Computed values

interstitial O atom in the vicinity of the a-Al₂O₃/a-InGa₃Zn₂O₈ interface, on the a-InGa₃Zn₂O₈ side, 1.6 Å from interface 2, bonds: 1 O at charge +2, 2 Ga and 1 Zn at charge -2 by DFT-r2SCAN (remark: one site in one model; shallow levels aren't counted; includes a wider rearrangement of the stack) → stable charge state at the VBM of amorphous InGa₃Zn₂O₈ 2 e, defect charge state with the Fermi level at the conduction band edge of amorphous InGa₃Zn₂O₈ -2 e
AlN(0001) with 0.75 ML NH₂ and 0.25 ML NH₃ together capping every top Al atom, Al atom (bonded to 3 Cl, and to 3 N of the surface) of intact adsorbed AlCl3, adsorbed at an areal density of 1.00/nm² by HSE06 ΔSCF on r²SCAN+rVV10 geometries (remark: its lab check passed, but had no case like this; the slab has an unscreened polarization field; the slab's own field lowers the top's lines by roughly 0.55 eV against the substrate's) → Al 2p3/2 chemical shift referenced to the substrate's own Al 2p3/2 line 0.19 eV